Calculations on MoN2F4 in P-1 with rVV10 yield a volume of 16 Å³ per atom.

Calculations on InYScAl in F-43m with HISS yield a volume of 23 Å³ per atom.

With r²SCAN, we obtain for W2Al2S5O3 in P1 a formation energy of -1.3 eV per atom.

With SCAN+rVV10, we obtain for Nb3WSn2 in Amm2 a formation energy of -0.1 eV per atom.